CdAsP [P4₁2₁2], temperature: 600, bands: hse06, carriers: electrons, doping: 19 by strained cells' levels (r2SCAN, without spin-orbit coupling) -> deformation potential Ξ of the conduction band 2.3 eV
PdAsSe [Pbcn], temperature: 600, bands: hse06, carriers: electrons, doping: 19 by strained cells' levels (r2SCAN, without spin-orbit coupling) -> deformation potential Ξ of the conduction band 1.8 eV
Pb₄SrSe₅ [I4/mmm], temperature: 600, bands: hse06, carriers: electrons, doping: 19 by strained cells' levels (r2SCAN, without spin-orbit coupling) -> deformation potential Ξ of the conduction band 2.4 eV
Cu₂Sr₄O₇ [P2₁/c] by strained cells' levels (r2SCAN, without spin-orbit coupling) -> deformation potential Ξ of the conduction band 0.6 eV